[HSE06 hybrid DFT] 2H-molybdenum disulfide [P63/mmc], substitutional tin impurity at the sulfur site (Sn(S)): zero phonon line (electron capture at charge 0) = 0.82 eV, relaxation energy (electron capture at charge 0) = 0.15 eV, mean phonon energy (electron capture at charge 0) = 25 meV, lower bound on the Huang Rhys factor (electron capture at charge 0) = 6.1, classical barrier to nonradiative capture (electron capture at charge 0) = 0.73 eV, emission peak if radiative (electron capture at charge 0) = 0.67 eV
[r²SCAN+rVV10//rev-vdW-DF2] Cu(111) with adsorbed SiH2Cl (remark: the same calculation in rev-vdW-DF2 missed its lab check): formation energy (against SiH4(g), HCl(g) and H2(g)) = -1.70 eV
[r2SCAN meta-GGA] polar orthorhombic (Pca21) Hf0.5Zr0.5O2 with Y on 6.25% of the cation sites and compensating vacancies on 1.56% of the O sites, (111) film at +2% biaxial strain, one quasi-random Hf15Zr15Y2O63 cell (remark: not checked against measurements): mean static permittivity (at fixed strain) = 27.3, static permittivity normal to the film (at fixed strain) = 25.7, mean optical permittivity = 4.78, static permittivity along the long axis a (at fixed strain) = 21.6, static permittivity along b (at fixed strain) = 28.7, static permittivity along the polar axis c (at fixed strain) = 31.7
[PBE0-D3(BJ)//ωB97X-D3(BJ)] polar dissociation of an isolated CoBr3 molecule to CoBr2⁺ and Br⁻ by electron impact (remark: not checked against measurements; a ground state's spin is unsure): thermochemical threshold energy at 0 K = 8.18 eV